Computed values

Crystal & Space group & Case & Functional & Remark & Result \\
\hline
ScHf3Al8 & P3m1 & Si substituting for Al (site 3 of 4), 1 in 24 & MGGAC & - & DOS within ~0.4 eV of E$_F$ 0.334 states/eV per atom \\
trigonal Sn$_2$Pt$_3$S$_2$Se$_8$ & P3m1 & neutral selenium self-interstitial ($\mathrm{Se_{i}}$), 45-atom cell & DFT (r2SCAN) & - & DOS within ~0.4 eV of E$_F$ 0.139 states/eV per atom \\
YLuSi2 & Pm & - & DFT-PBEsol & - & bulk modulus B$_0$ 100 GPa \\
tetragonal ScZr$_3$Sn$_2$ & P$\bar{4}$m2 & neutral tin vacancy (VSn), 24-atom cell, from the pure elements & hybrid DFT (HSE06) & doubtful: it includes the strain energy of another functional's geometry & formation energy E$_f$ 4.16 eV \\
LaH$_2$Cl & - & neutral lanthanum vacancy (VLa) in a sheet, 72-atom cell, from the pure elements & vdW-DF2 & doubtful: it includes the strain energy of another functional's geometry & formation energy E$_f$ 9.96 eV \\
cubic Mo$_3$Ru & Pm$\bar{3}$n & copper at the ruthenium position (CuRu), 1 in 8 & hybrid DFT (HSE06) & doubtful: it includes the strain energy of another functional's geometry & substitution energy E$_{sub}$ 0.72 eV \\
orthorhombic BTO & C222$_1$ & scandium at the titanium position (ScTi) (site 2 of 2), 1 in 6 & DFT-PBEsol & - & substitution energy E$_{sub}$ 1.71 eV \\
monoclinic Ga$_4$As$_3$Bi & C2 & germanium at the arsenic position (GeAs) (site 1 of 2), 1 in 18 & hybrid DFT (HSE06) & doubtful & substitution energy E$_{sub}$ 0.96 eV \\
ScNi2AsO6 & R3 & - & PBEsol+DMFT & - & largest long-lived d-shell local moment in the paramagnetic state 1.878 Bohr magnetons; max. d-shell μ$_{inst}$ 1.917 Bohr magnetons \\
tetragonal B$_2$CSe & I$\bar{4}$2d & - & hybrid DFT (HSE06) & - & median photon energy hν for optical transitions 7.912 eV \\
MgPt2Al & I4/mmm & (100) surface, 8.2 Å film & vdW-DF3-opt2 & doubtful: it includes the strain energy of another functional's geometry & γ$_{surf}$ 1.57 J/m² \\
rhombohedral Ca$_2$Mg$_4$Zn & R$\bar{3}$m & - & PET-MAD-S 1.6 (machine-learned potential) & - & heat of formation -0.06 eV per atom \\
monoclinic ordered Mg$_{0.375}$Cd$_{0.125}$Zn$_{0.5}$O & C2 & nickel at the zinc position (NiZn) (site 1 of 3), 1 in 8 & DFT-PBEsol & - & total spin moment m$_s$ of the cell 2.07 Bohr magnetons; largest atomic spin magnetic moment 1.529 Bohr magnetons \\
orthorhombic MgCu$_2$O$_3$ & Pmmn & (010) surface, 4.7 Å film & DFT-PBEsol & - & DOS within ~0.2 eV of E$_F$ 0.971 states/eV per atom \\
orthorhombic Au$_3$Ag$_3$In$_2$ & Pmmm & - & DFT-PBEsol & - & DOS within ~0.4 eV of E$_F$ 0.287 states/eV per atom \\
tetragonal MnPd$_9$Au$_2$ & P4/mmm & platinum at the gold position (PtAu), 1 in 8 & SCAN+rVV10 & - & DOS within ~0.4 eV of E$_F$ 0.975 states/eV per atom; spin polarisation in the vicinity of the Fermi level -17.82 %; total spin moment m$_s$ of the cell 27.39 Bohr magnetons; largest atomic spin magnetic moment 4.150 Bohr magnetons \\